Calculated properties

r2SCAN gives Na₄Sc₃AlO₈ (R-3m, #166) a CBM effective mass of 0.89 m₀.
r²SCAN+rVV10 predicts that Cs₂(O₂)Br (C2/m, #12) has a zz component of the Cs electric-field-gradient tensor in its principal axis system of -2.98 ×10²¹ V/m², an asymmetry parameter η of the Cs EFG tensor of 0.36, a magnitude of e²qQ/h at the Cs site of 0.247 MHz, a highest nuclear quadrupole resonance frequency of cesium of 0.052 MHz, a zz component of the Br electric-field-gradient tensor in its principal axis system of 0.52 ×10²¹ V/m² and an asymmetry parameter η of the Br EFG tensor of 0.28.
r2SCAN gives Sr₃MoO₆ (R-3, #148) a C11 of 167 GPa, a C12 of 69.2 GPa, a C13 of 77.5 GPa, a C33 of 137 GPa, a C44 of 31.7 GPa and a C14 of -0.9 GPa.
r2SCAN gives Ca₂CoIr₃ (R-3m, #166) a ΔHf of -0.40 eV atom⁻¹.
r²SCAN+rVV10 gives La₆Mg₂ON (Fm-3m, #225) a DOS at the Fermi level of 0.78 per eV per atom.
r2SCAN gives Rh₄PdZn₅ (P4/mmm, #123) a shear modulus μ of 80.3 GPa, an E of 211 GPa, a Poisson's ratio σ of 0.31, a crystal density of 10.5 g/cm^3, an inverse volume compressibility of 188 GPa and an elastic anisotropy index Aᵁ of 0.63.
r2SCAN predicts that ScMgRhSn (F-43m) has a scandium 3d occupation number per atom of 2.1, a normalized first moment of the occupied Sc 3d projected density of states about the VBM of -1.88 eV, a rhodium 4d occupation number per atom of 8.5, a normalized first moment of the occupied Rh 4d projected density of states about the VBM of -2.48 eV, a tin 5s occupation number per atom of 1.4 and a normalized first moment of the occupied Sn 5s projected density of states about the VBM of -8.49 eV.
r2SCAN gives Bi3OsO8 (P-1) a magnetic moment per atom of 0.00 μB per atom.
r2SCAN gives HfCrAs₂ (P-3m1, #164) a lightness (L*) of 70, an a* of 4, a yellowness (b*) of -1 and a C* value in CIELAB color space of 4.
r²SCAN+U predicts that Rb₃TiF₆ (P-1, #2) has a mean atoms-in-molecules (AIM) charge on Rb of 0.91 e, a mean atoms-in-molecules (AIM) charge on Ti of 2.19 e and a mean atoms-in-molecules (AIM) charge on F of -0.82 e.
r²SCAN+rVV10 gives C₄H₈Cl₃GaO (P2₁/m, #11) a hydrostatic pressure coefficient of the energy gap of 38.8 meV/GPa, a calculated band gap volume deformation potential of -0.42 eV, a calculated derivative of the smallest direct gap with respect to ln V of 0.64 eV and an inverse volume compressibility of 10.9 GPa.
r²SCAN+rVV10 gives C₇H₆N₂S (P2₁/m, #11) a valence-band separation Ev1 − Ev2 of 0.00 eV.
r2SCAN gives Hf₂Ni₂Ag (P4/mbm, #127) a mean Hf Bader volume of 13.8 Å3, a mean Ni Bader volume of 16.2 Å3 and a mean Ag Bader volume of 20.3 Å3.
r2SCAN gives α-Bi₂Ti₄O₁₁ a valence-band separation Ev1 − Ev2 of 0.00 eV.
r²SCAN+U predicts that NaUO₃ (R3c, #161) has a magnetic moment per atom of 0.00 μB per atom.
r2SCAN gives filled skutterudite SrRu₄P₁₂ a calculated band gap Eg of 0.00 eV.